Calculated properties

crystal; symmetry; system; functional; remark; result
anatase TiO2; I41/amd; vacancy of Ti, in its lowest form at each charge; HSE; "a doubtful state; the supercell may bias an open shell's anisotropy; it may have changed its form; not checked against measurements"; "change in formation energy at a hydrostatic volume change of +1.5% (charge 0) -205 meV; change in formation energy at +2% biaxial strain in the (001) plane (charge 0) -299 meV"
α-cristobalite SiO2(101) with 4.9 single silanols per nm²; -; "surface O atom (bonded to H and Si, and to Hf of the adsorbate; level with the adsorbate-free surface's top heavy atom) beside the adsorbed product of the step O-Hf(NEtMe)3* + MeNH2 → O-Hf(NHMe)(NEtMe)2* + HNEtMe (earlier: Hf(NEtMe)4 binds at O-H and loses NEtMe as HNEtMe), coverage 0.61 per nm²"; r2SCAN+rVV10; the product may have lower forms; "bond length O-H 0.97 Å; bond length O-Si 1.65 Å; bond length O-Hf (to the adsorbate) 2.51 Å"
gaseous IrF3(NH2)⁻; -; triplet, anion of: amidotrifluoroiridium; ωB97X-D3(BJ); -; "zero-point energy 0.848 eV; lowest harmonic wavenumber 110 cm-1; highest harmonic wavenumber 3675 cm-1"
gallium oxide; No. 12; prototype: β-Ga2O3, cell: b < c < a, beta = 104°, uniaxial strain ⊥ (001), lateral cell vectors fixed; HSE06 on r2SCAN geometries; "not checked against measurements; in r2SCAN an instability sets in before the peak"; ideal strength in uniaxial strain (estimated at r2SCAN's peak strain) 27.8 GPa
titanium; No. 194; O interstitial defect (O(i)), most favorable position, O 6-fold coordinated by Ti; r²SCAN; rough, from a coarse k-mesh; relaxation volume 3.8 Å³
Au/α-Al2O3(0001) (single adatom, clean surface); -; -; HSE06+D3(BJ)//r2SCAN+rVV10; the same calculation in r2SCAN+rVV10 missed its lab check on metal adatoms; adsorption energy from the free atom (negative if bound) -0.961 eV
single I dopant replacing a host atom 1.8 Å under the Rh(100) surface; -; -; rev-vdW-DF2; "this method missed its lab check on pure metals; metastable, as the impurity lies over 1 eV lower away from the site"; "substitution energy (I taken from gaseous HI minus ½ H2, Rh returned to solid Rh) 1.90 eV; segregation energy (from the like site 3.7 Å deep, negative if this site is favored) -0.29 eV"
amorphous InGaZnO4; -; "O atom (bonded to 1 In, 1 Ga and 2 Zn; 3.04 Å from the defect) at an O vacancy holding one H (charge -1; as H on metal; the missing O was bonded to 1 In, 1 Ga and 1 Zn; nearest metals In at 1.9 Å, Ga at 2.1 Å, Zn at 2.1 Å, Ga at 2.8 Å and Ga at 3.2 Å)"; r²SCAN; "such values missed their lab check; a learned potential made the glass; it may ionize in a larger cell; metals trap two of the electrons, and in HSE06 such forms are almost never as stable as charge +1"; "quadrupole coupling C_Q of ¹⁷O -3.05 MHz; field-gradient asymmetry η 0.49"
TaBr4 adspecies on the Si termination of TaSi2(10-12); -; -; RPBE//rev-vdW-DF2; the same calculation in rev-vdW-DF2 missed its lab check; "adsorption energy (negative if bound) -1.41 eV; formation energy (against Ta(s), HBr(g) and H2(g)) -3.86 eV"
gaseous InMe2F; -; name: fluorodimethylindium; B2GP-PLYP-D3(BJ)//ωB97X-D3(BJ); not checked against measurements; "vertical ionization energy 9.93 eV; adiabatic ionization energy 9.04 eV; adiabatic electron affinity 0.61 eV; anion vertical detachment energy 1.48 eV"
CoSi2 (fluorite, C1), Σ11 (113)[1-10] symmetric tilt GB, Cu on Si site; -; replacing silicon 1.4 Å from the grain-boundary plane, one solute atom for every 0.94 nm²; r²SCAN; not checked against measurements; segregation energy from a substitutional site in bulk CoSi2 (negative if bound) -0.94 eV
amorphous Si3N4 with 4.3 F and 4.3 NH per nm²; -; reaction F* + Hf(NMe2)4 → NMe2* + HfF(NMe2)3 (Hf(NMe2)4 = tetrakis(dimethylamido)hafnium), 1.16 nm² cell, gas at 10 Pa; transition-state theory on r2SCAN+rVV10; "this method missed its lab check on sticking probabilities; its edge-sharing tetrahedra may be unusually reactive; one patch of a glass that a learned potential made; the slab has a lower form; with estimated vibrations"; "log10 of the prefactor of the reaction from the adsorbed state in s⁻¹ (250 °C) 12.7; log10 of the rate constant of the reaction from the adsorbed state in s⁻¹ (250 °C) 2.8"
Hf0.5Zr0.5O2 in the tetragonal P42/nmc structure with Zn replacing 6.25% of the cations, charge-balanced by vacancies on 3.12% of the O sites; -; zero stress, one Hf15Zr15Zn2O62 special quasirandom structure (SQS); r2SCAN+rVV10; -; "density 8.100 g/cm³; effective polar phonon frequency 215 cm-1"
LaPd5; No. 191; geometry optimized at the r²SCAN level; GGA-PBEsol; -; "ballistic conductance per area (across the (0001) plane) 0.753 ×10¹⁵ S/m²; ballistic conductance per area (across the (10-10) plane) 0.497 ×10¹⁵ S/m²; ballistic conductance per area (across the (11-20) plane) 0.512 ×10¹⁵ S/m²; ballistic conductance per area (across the (10-11) plane) 0.710 ×10¹⁵ S/m²"
amorphous Si2N2O with 1.7 NH2, 3.4 OH and 3.4 NH per nm²; -; "band of the Si-N stretch of NH2 bonded to Si (mixed with the motion of the slab's own bonds; antisymmetric Si-N stretch of NH bonded to two Si; 3 modes per cell), 1.2 nm² cell"; rev-vdW-DF2; one small patch, and a learned potential made the glass; mean length of the stretching bonds 1.715 Å
titanium trialuminide; No. 139; unsupported Ø 0.61 nm nanowire with [110] axial orientation, made, D022 structure, 10 atoms per repeat, as Al7Ti3; r²SCAN; magnetic here, unlike the bulk, perhaps spuriously; "mean change in bond length on relaxing from the ideal cut -2.3 %; largest distance between nuclei across the wire 5.7 Å"
the reaction CH2NCHC(CH2)O* + O* → CH2C(O)CHNCH* + OH* on Cu(111); -; -; optB88-vdW//rev-vdW-DF2; the same calculation in rev-vdW-DF2 missed its lab check; activation barrier from the separately adsorbed reactants 1.13 eV
stack of α-In2Se3-type Ga2Se3 (fourfold side up), α-In2Se3-type Ga2Se3 (fourfold side down) and α-In2Se3-type Ga2Se3 (fourfold side up) (bottom to top) in AcBbA BcCaB CbAaC stacking; -; stacking written from the bottom layer up, anion sites capitalized; r2SCAN+rVV10; not checked against measurements; "valence band maximum relative to the vacuum above (at 0.32 of the way from Γ to M) -5.037 eV; share of the valence band maximum on layer 1 from the bottom 1 %; share of the valence band maximum on layer 2 from the bottom 70 %; share of the valence band maximum on layer 3 from the bottom 29 %; conduction band minimum relative to the vacuum above (at Γ) -3.836 eV; share of the conduction band minimum on layer 1 from the bottom 36 %"
carbon; No. 227; Ru interstitial defect (Ru(i)), chemical potentials referenced to the elemental phases; r2SCAN with HSE06 band edges; "a lower state may be missing; not converged with the cell's size; not checked against measurements"; "formation energy with Fermi level in mid gap 19.88 eV; most stable charge with Fermi level in mid gap 0.00 e"
gaseous GeMe3(NHMe); -; name: trimethyl(methylamino)germane; B2GP-PLYP-D3(BJ)//ωB97X-D3(BJ); not checked against measurements; "vertical ionization energy 8.35 eV; adiabatic ionization energy 7.68 eV"
wurtzite GaN alloyed with Be and Sn at 25% and 25% of the cation sites, respectively; -; stress-free, Ga24Be12Sn12N48 SQS supercell, one configuration, monodomain; r²SCAN; not checked against measurements; "elastic constant C11 308 GPa; elastic constant C12 109 GPa; elastic constant C13 96 GPa; elastic constant C33 329 GPa; elastic constant C44 89 GPa"
gaseous In(OSiH3); -; name: (siloxo)indium; ωB97M-V without VV10//ωB97X-D3(BJ); -; dipole moment 3.13 D
non-crystalline HfO2 with 6.7 surface OH groups per square nanometer; -; "reaction [I]* + HfCp(NMe2)3 → NMe2* + [I]Hf(C5H5)(NMe2)2 (HfCp(NMe2)3 = (cyclopentadienyl)tris(dimethylamido)hafnium) at a full inhibitor layer of iodoethane (bound by EtI → C2H5* + I*; 1.7 per nm²), 10 Pa gas pressure, 1.19 nm² cell"; transition-state theory on r2SCAN+rVV10; "not checked against measurements; from a constrained structure, not a true saddle; one patch of a glass that a learned potential made; with estimated vibrations"; "log10 of the prefactor of the reaction from the adsorbed state in s⁻¹ (250 °C) 8.1; log10 of the rate constant of the reaction from the adsorbed state in s⁻¹ (250 °C) -3.2"
gaseous SiMe3(NSi2H6); -; NSi2H6: disilylamido; PBE0-D3(BJ); -; "Si-C distance (centre to ligand) 1.870 Å; Si-N distance (centre to ligand) 1.755 Å; intrinsic atomic orbital charge on the central Si 1.29 e; Bader charge on the central Si 2.93 e"
LaIrSi; No. 198; geometry optimized at the r²SCAN level; r2SCAN with spin–orbit coupling; -; mean Fermi velocity 3.91 ×10⁵ m/s
SiCl2OH* dissociation to SiCl2* and OH* on the silicon-terminated hexagonal MoSi2(10-11) surface; -; -; RPBE//rev-vdW-DF2; -; activation barrier from the adsorbed reactant 0.16 eV
bare tungsten(110); -; "reaction Mo(CO)6 → Mo(CO)5* + CO* at a full inhibitor layer of 3-hexyne (bound by hexyne → C6H9* + ½ H2; 3.4 per nm²), supercell area of 1.48 nm²"; rev-vdW-DF2//r2SCAN+rVV10; "not checked against measurements; a structure isn't fully relaxed; from a constrained structure, not a true saddle"; "transition-state energy (relative to the separated reactants) 2.07 eV; activation barrier (from the adsorbed state) 2.43 eV; shift of the transition-state energy by the inhibitor (inhibited less uninhibited surface, each at its best site) 6.92 eV"
thermal atomic layer deposition of WSi2 from WOCl4 followed by SiH3N(CH3)2 on the Si-terminated (112) surface of tetragonal WSi2; -; doses: 10 Pa for 2 s then 100 Pa for 10 s, with 5 s purges; a mean-field microkinetic model on optB88-vdW//rev-vdW-DF2 (worse than guessing on published processes); "this model missed its lab check; some by-products' volatility is assumed; saturation is unsure, as dense layers rebuild the surface; no growth of WSi2, with solid SiO2 favoured; that may be false, as this functional puts deposition too far uphill"; "net Si growth per cycle (100 °C) 0.00 atoms/nm²; net W growth per cycle (100 °C) 0.00 atoms/nm²; net Si growth per cycle (300 °C) 0.00 atoms/nm²; net W growth per cycle (300 °C) 0.00 atoms/nm²; net Si growth per cycle (400 °C) 0.00 atoms/nm²; net W growth per cycle (400 °C) 0.00 atoms/nm²"
Mg2Ni3Si Laves phase; -; -; r2SCAN with spin–orbit coupling; not checked against measurements; "ballistic conductance per area (across the (0001) plane) 0.664 ×10¹⁵ S/m²; ballistic conductance per area (across the (10-10) plane) 0.338 ×10¹⁵ S/m²; ballistic conductance per area (across the (11-20) plane) 0.331 ×10¹⁵ S/m²; ballistic conductance per area (across the (10-11) plane) 0.355 ×10¹⁵ S/m²; ballistic conductance per area (mean over all planes) 0.453 ×10¹⁵ S/m²"
the gas-phase abstraction Si2H6 + Br → SiH3SiH2 + HBr; -; -; ωB97M-V on a saddle from the learned potential OrbMol-v2; "not checked against measurements; DFT didn't confirm this saddle"; transition-state electronic energy relative to the separated reactants (doublet path) 0.7 kJ/mol
acid dissociation [WO(OH)2(H2O)3]⁺ ⇌ [WO(OH)3(H2O)2] + H⁺ in water; -; -; r2SCAN-D4/SMD//B3LYP-D4 with 12 explicit outer waters; "the same calculation in ωB97M-V/SMD missed its lab check; the method's mean absolute error on like measurements is 2.6 log units"; pKa at 25 °C 0.9
monoclinic zirconia; No. 14; pair made of a H interstitial defect and Nb replacing Zr (H(i)–Nb(Zr)), charge 0, C1 symmetry, local vibrational mode: the 2nd highest of 3; r²SCAN; -; "harmonic wavenumber 1215 cm-1; harmonic wavenumber (D in place of the defect's H) 885 cm-1"